Computed values

SevenNet-0+D3(BJ) (machine-learned potential) predicts that Sb2OSSe (#12) has a volume per atom of 22.1 Å^3/atom. PBEsol gives SnPb5S6 (#12) a theoretical electronic band gap of 0.00 eV. PET-OMat-S (machine-learned potential) gives KCaClBr2 (Cmcm) a bulk modulus B of 18 GPa. HISS gives VRh2Ga (P4/mmm) a DOS within ~0.2 eV of EF of 0.452 states/eV per atom and a Fermi velocity averaged over the Fermi surface of 6.331 10⁵ m/s. In experiments on unstrained ZnTe (cubic, F-43m), the band gap is 2.26 eV (300 K). DD-r2SCANH gives ZnTe (P6422) (+2.4% biaxial strain in the (11-20) plane, other dimensions held) a theoretical direct band gap of 1.217 eV. HISS gives CuRh3Al4 (Im-3m) a volume per atom of 13.0 Å^3/atom. r2SCAN+rVV10 predicts that VNi (P2/m) (on the lattice of VRh) has a theoretical electronic band gap of 0.00 eV. LDA gives ZnCd4S4Se (#160) a conduction-band effective mass of 0.09 m_e. optPBE-vdW gives CuYSrSe3 (#63) (remark: doubtful: it includes the strain energy of another functional's geometry) a ΔEf of -1.63 eV per atom. r2SCAN+rVV10 gives SrPb2F6 (Immm) (remark: doubtful) a hole effective mass mh* harmonically averaged over directions of 3.207 m_e. LAK gives Nb2VCN2 (#139) (on the lattice of TiNb2CN2) a DOS within ~0.2 eV of EF of 0.497 states/eV per atom. PBEsol predicts that Sn2AgCuSc2S6 (#8) (remark: without LO-TO splitting) has a highest Γ-point phonon frequency of 360 cm⁻¹. WC gives LaKSTe (#160) a volume per atom of 32.8 Å^3/atom. PBEsol predicts that InCuNi2 (#139) has a θD from the mean sound velocity of 359.6 K. PBEsol gives K2RbNaOI2 (#107) a second-order elastic constant C33 of 27.47 GPa, a second-order elastic constant C44 of 3.43 GPa, a Voigt-Reuss-Hill Poisson ratio ν_VRH of 0.303, a longitudinal wave speed cL in a polycrystal of 2.716 km/s, a vt (polycrystal) of 1.443 km/s and a θD from the mean sound velocity of 149.1 K. r2SCAN gives Nb5Ti (#12) a volume per atom of 17.9 Å^3/atom. HSE06 gives BaAu3Ga (I4mm) a DOS within ~0.2 eV of EF of 0.385 states/eV per atom. SCAN+rVV10 predicts that Mg4Te3S (#8) has a conduction-band effective mass of 0.28 m_e. PET-OMat-S (machine-learned potential) gives SnAlAgSc (#47) a shear modulus (VRH average) of 38.16 GPa, an aggregate Young's modulus Y (VRH) of 97.97 GPa, a Voigt-Reuss-Hill Poisson ratio ν_VRH of 0.284, a longitudinal wave speed cL in a polycrystal of 4.490 km/s, a vt (polycrystal) of 2.468 km/s and a θD from the mean sound velocity of 302.9 K. mBEEF gives AuLiTe (#216) a theoretical electronic band gap of 0.00 eV. HISS+SOC gives Ta (Im-3m) (-1% uniaxial strain along [001]) a DOS within ~0.2 eV of EF of 1.014 states/eV per atom and a Fermi velocity averaged over the Fermi surface of 6.987 10⁵ m/s. r2SCAN predicts that CdFeRhSc (#119) (remark: doubtful: it relaxed to a cell whose proportions differ from the given one's by over 8%) has a DOS within ~0.4 eV of EF of 0.514 states/eV per atom, a spin polarisation of the electronic states near the Fermi level of -22.66 % and a largest single-site spin moment (m_max) of 2.892 Bohr magnetons. LDA predicts that Fe2Pt5Ni (#139) (-1.2% biaxial strain in the (001) plane) has a theoretical electronic band gap of 0.00 eV. r2SCAN+rVV10 predicts that WHf2Se4Te2 (#156) has a bulk modulus B of 34 GPa. HSE06 gives Sn3Cd5Se8 (#166) a volume per atom of 24.6 Å^3/atom. HSE12s predicts that In2AgCdSr2 (#8) has a volume per atom of 29.1 Å^3/atom. GAM predicts that Al5Ga3Sr2 (#115) has a volume per atom of 20.6 Å^3/atom. r2SCAN predicts that InLa2S4Cl (#12) has a volume per atom of 23.7 Å^3/atom. HSE06 predicts that Er3Sb2Te (#164) has a magnetization M of 1.52 μB per atom. r2SCAN predicts that Ca2Sr2Sb2S (#139) (on the lattice of Sr2Ca2Bi2S) (remark: without LO-TO splitting) has a highest Γ-point phonon frequency of 393 cm⁻¹. PBEsol predicts that BaPtAl2 (R-3m) has a θD from the mean sound velocity of 260.4 K. SCAN predicts that NiRuNbW (#47) has a DOS within ~0.2 eV of EF of 0.674 states/eV per atom and a Fermi velocity averaged over the Fermi surface of 5.316 10⁵ m/s.